DFT results

NbI4 adspecies on the Si termination of NbSi2(10-12); RPBE//rev-vdW-DF2 (remark: the same calculation in rev-vdW-DF2 missed its lab check; the surface itself rearranges); adsorption energy, with more negative values meaning stronger binding: -2.09 eV; formation energy referenced to solid Nb and gas-phase HI and H2: -4.62 eV
In-doped monoclinic HfO2 (P21/c) with In on 6.25% of cation sites and charge-compensating vacancies on 1.56% of O sites, epitaxially strained to the (001) plane of the polar phase at -2% biaxial strain, in its own lowest-energy orientation, single Hf30In2O63 SQS; DFT (r2SCAN) (remark: not checked against measurements); shortest pseudocubic lattice parameter: 4.939 Å; second-longest pseudocubic lattice parameter: 5.143 Å; largest pseudocubic lattice parameter: 5.376 Å
InGaZnO4 in P2/m, nitrogen replacing oxygen (N_O), ordered-cation model, O site with local environment Ga×2, Zn×2, mean 2.03 Å, N↑ − N↓ equivalent to 1 μB at q = 0 and 0 μB at q = -1; DD-r²SCAN + one-dimensional multiphonon theory with HSE06 coupling (remark: such values missed their lab check badly, and real capture can be far faster); direct MPE electron capture cross section at room temperature (initial charge 0): 2.4e-15 cm²
In-Ga-Zn oxide (amorphous, 5:1:6 metal atomic ratio), O atom (neighbours Ga at 1.97 Å (which has 5 O), Zn at 2.06 Å (5 O), In at 2.11 Å (5 O), In at 2.24 Å (6 O); 2.59 Å from the defect) at an O vacancy (charge 0; the missing O was bonded to 3 In and 1 Zn; nearest metals In at 1.5 Å, Zn at 1.8 Å, In at 2.3 Å, In at 2.9 Å and Zn at 3.3 Å); LAK ΔSCF on r²SCAN geometries (remark: not checked against measurements; a learned potential made the glass); O 1s BE shift vs. mean O BE of the defect-free film: 0.32 eV
[Zn(C10H12N2O8)]²⁻ anion in water, distorted octahedral, singlet, ligand bound by 2 amine N and 4 carboxyl O; ligand, in any protonation state: ethylenediaminetetraacetate; B3LYP-D4/C-PCM with no outer waters; shortest Zn–O(carboxyl) bond length: 2.083 Å; maximum bond length d(Zn–O) to the ligand's carboxyl oxygen: 2.122 Å; d(Zn–N_amine): 2.220 Å
TiN(100) surface carrying 1.4 adsorbed hydrogen atoms per nm², with no adsorbates beforehand, 0.71 nm^2 surface supercell; r²SCAN+rVV10 (remark: from a provisional projection); mean ICOHP of the intact Ti–N back bonds before modification, for surface Ti bonded to 1 H of the added atoms: -3.52 eV; avg. ICOHP (Ti–N back bonds, intact), after modification, surface Ti bound to 1 added H: -3.07 eV
reaction of adsorbed MoCl4 with adsorbed AlH2 to form adsorbed AlH2Cl and MoCl3 on Mo(110); harmonic transition-state theory on rev-vdW-DF2 (remark: this method missed its lab check on barriers; only an estimate, as no saddle converged); log10 of the site-normalized forward rate constant in s⁻¹ at unit coverages, 200 °C: 4.6; log10 of the site-normalized forward rate constant in s⁻¹ at unit coverages, 300 °C: 5.8; log10 of the site-normalized forward rate constant in s⁻¹ at unit coverages, 400 °C: 6.7; log10 of the reverse rate coefficient in s⁻¹ per surface site at 300 °C, for unit coverages of the reacting species: 9.9
4H-SiC in P63mc, iridium replacing carbon (Ir_C), 4H structure, k site of the C sublattice, defect charge +1, 1e20 defects per cm³, phonon-carrier scattering excluded; r²SCAN + T-matrix and Boltzmann transport (remark: this method missed its lab check on dopants that give free carriers; the defect's scattering is probably a little low); mean defect scattering rate of 2 THz phonons: 45 ns⁻¹; mean defect scattering rate of 3 THz phonons: 800 ns⁻¹; mean defect scattering rate of 4 THz phonons: 53 ns⁻¹; mean defect scattering rate of 6 THz phonons: 38 ns⁻¹; mean defect scattering rate of 8 THz phonons: 93 ns⁻¹; mean defect scattering rate of 12 THz phonons: 120 ns⁻¹
gaseous AsHMe, name: hydrido(methyl)arsenic; ωB97M-V without VV10//ωB97X-D3(BJ); net dipole moment: 0.91 D
2D heterojunction of monolayer ZrS2 and polar α-In2Se3-structured monolayer Ga2Se3, 1×1 on 1×1 supercell, polar layer strained to match, polarization pointing away from ZrS2, which sits on the sixfold-coordinated side; optB86b-vdW (remark: not checked against measurements); valence band maximum of ZrS2 relative to that of the polar layer: -0.725 eV; valence band edge Ev of ZrS2 referenced to the vacuum level beneath the polar layer: -5.335 eV; ΔEC (ZrS2 − polar layer): -0.573 eV; energy of the ZrS2 conduction band bottom minus the vacuum energy under the polar layer: -4.240 eV
the aqueous reaction NH2OH + SiH2(SiH3)2 → SiH2(ONH2)(SiH3) + SiH4, undissociated molecules at 1 mol/L in pure water, no explicit solvent; ωB97M-V/C-PCM//B3LYP-D4 (remark: checked against only a few measurements); ΔG_rxn at 25 °C: -65.2 kJ/mol
parallel bilayer of MoSi2N4 with its upper layer shifted 1/6 of the cell's long diagonal from AbBcBbA AbBcBbA stacking, sites lettered from the bottom, anions in capitals, AbBcBbA BcCaCcB is at 1/3; r²SCAN+rVV10 (remark: not checked against measurements); energy relative to AbBcBbA BcCaCcB stacking: 37.64 meV per unit cell; interlayer gap Δz between the interfacial atomic planes: 3.255 Å; Δφ (electrostatic potential in vacuum, above minus below): 26.3 mV
pristine rutile TiO2(110), etch step CH3F(g) → CH3 (on 1 O) + F (on 1 Ti) (CH3F breaking its C-F bond), 1.15 nm^2 surface supercell; ωB97M-V//r²SCAN+rVV10 (remark: not checked against measurements; sensitive to the slab's thickness); adsorption energy before reaction (negative if bound): -0.77 eV; energy of reaction, separated reactants to product: -1.88 eV
CHC(C)C(CH3)CO(ads) on Ru(10-15); optB88-vdW//rev-vdW-DF2 (remark: the same calculation in rev-vdW-DF2 missed its lab check); E_f [CH4(g)/H2O(g)/H2(g) reference]: 5.04 eV
gaseous SiOCl⁻, singlet, anion of: chlorooxosilicon; ωB97X-D3(BJ); harm. freq. (mode 1/3, ascending): 221 cm-1; harm. freq. (mode 2/3, ascending): 345 cm-1; harm. freq. (mode 3/3, ascending): 1164 cm-1
ligand exchange [MoCl(OH)3(H2O)2] + Cl⁻ + H⁺ ⇌ [MoOCl2(H2O)3] + H2O in water; LC-ωPBE-D3(BJ)/SMD//B3LYP-D4 with no outer waters and a literature proton hydration energy (remark: not checked against measurements, and ωB97M-V/SMD's mean absolute error on binding constants is 8.1 log units); decimal logarithm of the equilibrium constant K at 25 °C: 7.5